Simulation summary

O2 Sr1 [#139] by DFT (PBEsol) => static permittivity 14.2